Task: estimate the PET-OMat-S (machine-learned potential) result for Au2VNb [No. 123] (-0.75% equibiaxial strain in (110)).
Answer: lowest q = 0 optical phonon frequency ν_opt (minus sign if imaginary) 68.69 cm⁻¹

Q: What does hybrid DFT (HSE06) give for AuNi2Sn [P4/mmm]?
A: The lowest q = 0 optical phonon frequency ν_opt (minus sign if imaginary) is 66.87 cm⁻¹.

Q: What does r²SCAN+D4 give for CuLa2LiO2S2 [No. 115]?
A: The lowest q = 0 optical phonon frequency ν_opt (minus sign if imaginary) is 73.06 cm⁻¹, the mean clamped-ion dielectric constant is 5.789, the zero-frequency electronic refractive index (directional average) is 2.406 and the optical anisotropy Δn (ne − no) is -0.114.

Q: What does PET-MAD-S 1.6 (machine-learned potential) give for MoLuN3 [No. 40]?
A: The lowest q = 0 optical phonon frequency ν_opt (minus sign if imaginary) is 76.61 cm⁻¹, the average lattice thermal conductivity at 300 K is 7.116 W/m-K and the isotropic average of the lattice thermal conductivity tensor at 300 K in the absence of isotopic disorder is 7.176 W/m-K.

Q: What does hybrid DFT (HSE06) give for VB2 [No. 166]?
A: The lowest q = 0 optical phonon frequency ν_opt (minus sign if imaginary) is 293.2 cm⁻¹.

Q: What does DFT-PBEsol give for TiCuAl2 [R3m]?
A: The lowest q = 0 optical phonon frequency ν_opt (minus sign if imaginary) is 109.7 cm⁻¹, the ρab (phonon-limited, 300 K) is 14.27 μΩ cm, the ρc (phonon-limited, 300 K) is 86.91 μΩ cm, the electron-phonon coupling parameter is 0.253 and the electronic MFP λe (T = 300 K) is 9.558 nm.

Q: What does PET-OMAD-S (machine-learned potential) give for Ga2AlInSb4 [No. 38]?
A: The lowest q = 0 optical phonon frequency ν_opt (minus sign if imaginary) is 36.25 cm⁻¹.

Q: What does DFT-PBEsol give for ZnAuNiSr [No. 160] (using the SrNiCuZn cell parameters)?
A: The lowest q = 0 optical phonon frequency ν_opt (minus sign if imaginary) is 91.03 cm⁻¹.